First-principles data

formula & symmetry & system & theory & remark & result \\
\hline
CaPtPdIn & F-43m & - & DFT (r2SCAN) & - & lattice constant a 6.715 Å; crystal density 10.01 g/cc; ⟨dNN⟩ 2.908 Å; closest atom–atom distance 2.908 Å \\
Zr6C2N & P-31m & Hf_Zr, 1 in 18 & DFT (r2SCAN) & doubtful: the cells may differ in a second way, such as a distortion that only some of them made, so their differences needn't come from the stated change & lattice constant a 5.744 Å \\
SnGe3Te4 & Pm & - & r²SCAN+rVV10 & - & lattice constant a 7.363 Å; b 4.240 Å; unit-cell parameter c 7.703 Å \\
cesium cadmium sulfide Cs2CdS2 & Ibam & P_S, 1 in 12 & hybrid DFT (HSE06) & - & lattice constant a 7.506 Å; b 14.01 Å; unit-cell parameter c 6.800 Å; mean dopant–neighbour distance over the 2 closest atoms 2.605 Å; ΔV/V (per-atom volumes) 0.713 % \\
BaRh2In & P63/mmc & - & DFT (r2SCAN) & - & lattice constant a 4.640 Å; unit-cell parameter c 11.11 Å; crystal density 7.341 g/cc; ⟨dNN⟩ 2.760 Å; closest atom–atom distance 2.687 Å \\
manganese palladium telluride MnPdTe & R3m & Fe_Mn, 1 in 8 & DFT-PBEsol & - & lattice constant a 4.362 Å; unit-cell parameter c 10.88 Å; mean dopant–neighbour distance over the 4 closest atoms 2.691 Å; ΔV/V (per-atom volumes) -0.599 % \\
SnSi3CGe3 & Pmm2 & - & DFT (r2SCAN) & - & lattice constant a 3.760 Å; b 7.711 Å; unit-cell parameter c 5.349 Å \\
AlB2-type zirconium boride & - & Ir_Zr, 1 in 8 & DFT (r2SCAN) & - & lattice constant a 3.148 Å; unit-cell parameter c 3.530 Å; mean dopant–neighbour distance over the 12 closest atoms 2.533 Å; ΔV/V (per-atom volumes) -1.823 % \\
CdIn2SeTe3 & P1 & Al_In (site 1 of 2), 1 in 10 & DFT (r2SCAN) & - & lattice constant a 6.230 Å; b 6.257 Å; unit-cell parameter c 7.533 Å; mean dopant–neighbour distance over the 4 closest atoms 2.586 Å; ΔV/V (per-atom volumes) -1.162 % \\
W-Ru compound WRu2 & C2/c & Hf_W, 1 in 16 & DFT (r2SCAN) & - & lattice constant a 5.409 Å; b 5.408 Å; unit-cell parameter c 12.14 Å; mean dopant–neighbour distance over the 12 closest atoms 2.814 Å; ΔV/V (per-atom volumes) 0.639 % \\
Sc-Rh-Ag compound Sc3Rh2Ag & P4/mmm & - & DFT (r2SCAN) & - & lattice constant a 3.207 Å; unit-cell parameter c 10.31 Å \\
Mg-Ag-Cu-In compound MgAgCuIn & F-43m & - & DFT (r2SCAN) & - & lattice constant a 6.508 Å \\